Calculated properties

gas-phase DEA reaction MoOS2 + e⁻ → MoS2⁻ + O; B2GP-PLYP-D3(BJ)//ωB97X-D3(BJ) (remark: not checked against measurements); 0 K thermochemical threshold energy 3.88 eV
monoclinic ZrO2, F-H pair (F_i–H_i), charge -1, spin 1/2, about C1 symmetry, nucleus: Zr with 7 O at 2.11 to 2.30 Å and 1 H at 2.43 Å, with the most spin; HSE06 (remark: hardly checked against measurements for such a metal; this charge is never the stable one; the orbital term is left out, and may be large; the isotropic part lacks core polarization); Zr-91 spin-dipolar hyperfine constant A_dip (A∥ = A_iso + 2A_dip) -10.6 MHz
α-AlF3(01-12) with one extra AlF3 formula unit, reaction Al(CO)* + CO(g) → Al(CO)2* at the added Al atom (originally bonded to 5 F), simulation cell with a 1.92 nm² cross-section parallel to the surface; RPBE//r2SCAN+rVV10 (remark: not checked against measurements; a state may be metastable); energy of reaction for ligand uptake 0.49 eV
amorphous gallium-zinc oxide (1:2 Ga:Zn), O atom (bonded to 2 Ga and 1 Zn; 2.52 Å from the defect) at interstitial H (charge +1; as a hydroxyl; nearest metals Ga at 2.4 Å, Zn at 2.5 Å, Zn at 2.6 Å, Ga at 2.8 Å and Zn at 3.1 Å); r²SCAN (remark: not checked against measurements; a learned potential made the glass; without the cell's charged background, about 0.2 eV higher per unit of positive charge; with the core hole its sign may differ); initial-state O 1s core-level binding energy shift relative to the O average in the defect-free film -0.01 eV; initial-state contribution to the O 1s binding energy shift, referenced to the same atom with no defect present 0.20 eV
W-substitutional Mo in freestanding ML 2H-WSe2; HSE06 (remark: such values missed their lab check); charge-state transition level (0/−) referenced to the VBM 2.30 eV; charge-state transition level (0/−) under the CBM -0.23 eV; ε(0/-1) − E_vac -3.17 eV
breaking of the Ge-O bond in a cluster model of GeO2, Ge(OH)F2-OGe(OH)3, by aqueous H2O2 along a pathway that preserves the latter's O-O bond, explicit solvation by 3 further H2O, 1 mol dm⁻³ etchant, by an associative mechanism; LC-ωPBE-D3(BJ)/SMD//B3LYP-D4 (remark: this method missed its lab check); ΔG of the reactant complex vs. separated reactants (25 °C) 14.7 kJ mol⁻¹; activation free energy from the separated reactants to the first transition state (Ge–O bond formation) at 25 °C 26.5 kJ mol⁻¹; Gibbs free energy at 25 °C of adduct intermediate Int1 referenced to the infinitely separated reactants 1.5 kJ mol⁻¹; G_rel(TS2) at 25 °C (Ge–O bond making, isolated reactants = 0) 30.1 kJ mol⁻¹; relative Gibbs energy of the adduct INT2 (25 °C, separated reactants as zero) 17.8 kJ mol⁻¹; free energy of the H-transfer transition state TS3 relative to the isolated reactants at 25 °C 23.7 kJ mol⁻¹
amorphous Al2O3 with 7.2 OH per nm², reaction O-H* + Ru(EtCp)(dmpd) → O-Ru(EtCp)* + Hdmpd (Ru(EtCp)(dmpd) = (2,4-dimethylpentadienyl)(ethylcyclopentadienyl)ruthenium), 1.11 nm² cell, gas at 10 Pa; transition-state theory on HSE06-D3(BJ)//r2SCAN+rVV10 (remark: r2SCAN+rVV10 missed its lab check on sticking probabilities; crowded by its periodic images; one patch of a glass that a learned potential made; the slab has a lower form); Arrhenius parameter Ea for the rate constant from the adsorbed state at 250 °C 1.42 eV; common logarithm of the forward reaction rate coefficient (per second, from the adsorbed state) at 250 °C -2.1; log kb (base 10, backward reaction, s⁻¹) at 250 °C 9.7; log10 γ (γ = reaction probability per collision) at 250 °C -8.3
gaseous IrCl(CO)⁻, doublet, anion of: carbonylchloroiridium; ωB97X-D3(BJ); Hirshfeld charge on Ir -0.23 e; Hirshfeld charge on Cl -0.45 e; Hirshfeld (stockholder) charge of bound CO -0.32 e; Hirshfeld spin density on Ir 1.05; Hirshfeld spin density on Cl 0.01; Hirshfeld spin population on the carbonyl ligand -0.06
a-In–Ga–Zn–O with cation ratio In:Ga:Zn = 3:1:2, Ga atom (bonded to 4 O; 3.25 Å from the defect) (the higher in shift of 2 such) at interstitial H (charge -1; as a hydroxyl; nearest metals Zn at 2.2 Å, In at 2.5 Å, In at 2.7 Å, Ga at 3.3 Å and Ga at 3.3 Å); r²SCAN (remark: not checked against measurements; a learned potential made the glass; the structure isn't a minimum in HSE06; it may ionize in a larger cell; metals trap two of the electrons, and in HSE06 such forms are almost never as stable as charge +1; includes a lasting rearrangement of the glass; without the cell's charged background, about 0.2 eV higher per unit of positive charge; with the core hole its sign may differ); initial-state Ga 1s core-level binding energy shift relative to the Ga average in the defect-free film 0.23 eV; initial-state contribution to the Ga 1s binding energy shift, referenced to the same atom with no defect present 0.29 eV
the aqueous cleavage of the Al-N bond of Al(OH)2(H2O)-NHAl(OH)2(H2O) (a cluster model of AlN) by acetic acid, 3 further explicit waters, etchant at 1 mol/L, a path on which the metal first binds the new group; r2SCAN-D4/SMD//B3LYP-D4 (remark: this method missed its lab check; the metal has fewer neighbors than in many solids, so may react far more easily than its film; the metal may hold too few waters; ωB97M-V's barriers on metals are below measured ones; forms with a further bridge, which can be much lower, were left out); effective activation Gibbs energy at 25 °C (maximum rise above the lowest preceding minimum, reactants included) 47.5 kJ mol⁻¹; log10 of the reaction rate per bond in 1/s from the Eyring equation at 25 °C with 1 M etchant 4.5
*C2H2 → *CHC + *H over Rh(211); RPBE//rev-vdW-DF2 (remark: not checked against measurements); reaction energy with each species adsorbed separately -0.44 eV
F adatom on Al-terminated Al3Ta(110); rev-vdW-DF2 (remark: this method missed its lab check); adsorption energy (negative values indicate binding) -5.58 eV; formation energy ΔEf with respect to gaseous HF and H2 -1.69 eV
atomic C adsorbed on Si-terminated C54-TiSi2(111); rev-vdW-DF2 (remark: this method missed its lab check; the surface itself rearranges); formation energy ΔEf with respect to gaseous CH4 and H2 1.51 eV
clean GaAs(110), surface Ga atom (bonded to 3 As, and to Cl and Hf of the adsorbate; 0.6 Å below the adsorbate-free surface's top heavy atom) beside intact adsorbed HfCl4, coverage = 0.74/nm2; PBEsol ΔSCF on r2SCAN+rVV10 geometries (remark: its lab check passed, but had no case like this); Ga 2p3/2 chemical shift referenced to the substrate's own Ga 2p3/2 line 0.24 eV
the gas-phase dissociative ionization e⁻ + RuOCl3 → RuOCl2 + Cl⁺ + 2 e⁻; CCSD(T)//ωB97X-D3(BJ) (remark: not checked against measurements; some of this molecule's thresholds have a large triples correction; a ground state's spin is unsure; spin-contaminated); 0 K thermochemical threshold energy 15.12 eV
gas-phase dissociative electron attachment e⁻ + Zn(nBu) → Zn + nBu⁻; CCSD(T)//ωB97X-D3(BJ) (remark: not checked against measurements); 0 K thermochemical threshold energy 0.57 eV
cleavage of the Si–O bond by H2SO4 in water for the Si(OH)F2-OSiH3 cluster model of SiO2, microsolvated by 3 additional H2O, c(preassociated etchant) = 1 mol/L, associative path; B3LYP-D4/C-PCM (remark: this method missed its lab check); free-energy increase ΔG at 25 °C between the two states identified by ωB97M-V as setting the barrier 62.7 kJ mol⁻¹
cubic Ir (Fm-3m), step along [010] on the (100) surface, vicinal (701), 13.4 Å terraces, step height 1 ML, no reconstruction, Ir site with CN = 9 for r_cut = 3.25 Å; PBEsol; outward relaxation perpendicular to the vicinal surface relative to the bulk-terminated position -0.02 Å; average relative bond-length change Δd/d_bulk -1.0 %; mean energy of the filled d states (EF set to zero) -3.21 eV
clean Cu(111), C atom (bonded to H and 2 C; one of 4 alike) of intact adsorbed MgCp2, coverage = 1.14/nm2; PBEsol ΔSCF on r2SCAN+rVV10 geometries (remark: not checked against measurements; partly dissociated, with a bond stretched by over 18%; at best metastable, as a reacted form is lower); core-level C 1s binding-energy shift (relative to C bonded to H, 2 C and Mg in gaseous MgCp2, after adding the adsorbate-free surface's work function) -1.32 eV
wurtzite Al0.75Sc0.25N doped with Zn on 18.8% of cation sites and charge-compensated by vacancies on 6.25% of the N sites, fully relaxed, single Al27Sc12Zn9N45 SQS, single domain; PBEsol (remark: the same calculation in r2SCAN+rVV10 missed its lab check); piezoelectric charge constant d33 24.5 pm/V; piezoelectric charge constant d31 -8.5 pm/V; piezoelectric charge constant d15 -2.9 pm/V; film piezoelectric modulus d33,f under substrate clamping, along c 13.59 pm/V
gaseous LaH, name: lanthanum monohydride; PBE0-D3(BJ)//ωB97X-D3(BJ) (remark: not checked against measurements; not a one-electron transition, so may not be a spectrum's first strong band); vertical ionization potential 5.58 eV
initially bare cubic TaN(100), after replacing 10.4 N per nm² by O, reaction N(surface) + H2O(g) + 1/2 H2(g) → O(surface) + NH3(g), simulation cell with a 0.77 nm² cross-section parallel to the surface; RPBE//r2SCAN+rVV10 (remark: not checked against measurements; a rebuilt layer, which a real surface needn't reach; the starting surface has a lower form); average reaction energy from zero to this coverage -1.30 eV; mean ΔE_rxn from 7.8 nm⁻² up to this coverage -1.27 eV
α-quartz SiO2 (P3221), interstitial Si (Si_i), energetically preferred configuration in each charge state; HSE06 (remark: a doubtful state; depends on the cell's size; not checked against measurements); CTL (+4/+2) referenced to the valence band edge, cell volume changed hydrostatically by -1.5% 2.163 eV; CTL (+4/+2) referenced to the valence band edge, cell volume changed hydrostatically by +1.5% 2.123 eV; defect level E(+4/+2) − Ev, (001) biaxial strain of -2% 2.212 eV; CTL (+4/+2) from the valence band edge at -1% strain, [100] uniaxial loading, most favourable orientation 2.148 eV; CTL (+4/+2) from the valence band edge at +1% strain, [100] uniaxial loading, most favourable orientation 2.094 eV
Cu substituting for Co at the coincidence interface of Si-terminated CoSi2(111) with Ti(0001), substituting on the most compressed Co site, one solute atom per 0.86 nm², matched at 7:12 surface cells, rotated by 10.9°, Ti strained by -2.2% and -2.2%; r²SCAN (remark: not checked against measurements; an idealized interface, with no sites tried inside the Ti; the partner has distorted; the host has moments that may be an artifact; the interface was relaxed in a higher electronic state); bulk-to-segregation-site energy difference for the solute, substitutional in bulk CoSi2 as reference (negative = exothermic segregation) 0.27 eV